Simulation summary

[HSE06] Zr6PdSe2 (10-10) in #189, thickness t = 6.4 Å: calculated Eg = 0.0 eV
[rev-vdW-DF2] InGa2S4 in #6: mean separation ⟨d⟩ between indium and its 3 closest neighbors = 2.598 Å, mean separation ⟨d⟩ between gallium and its 3 closest neighbors = 2.390 Å
[optB88-vdW] KGeF2Cl in #11 (remark: doubtful): electron effective mass = 0.63 m_0
[r²SCAN] ZrPt7Ge2 in #69, Fe_Pt (10-fold site), substitution level 1/21: a-axis lattice constant = 5.678 Å, unit cell dimension b = 5.694 Å, c-axis lattice parameter = 20.29 Å, mean dopant-site bond length (CN = 10) = 2.744 Å, ΔV_atom/V_atom = -0.286 %